formula & space group & method & mean density of states in a window of roughly ±0.4 eV centred on E$_{F}$ [states/eV per atom] \\
\hline
C2 Nb1 Ti5 & No. 6 & MS0 & 0.749 \\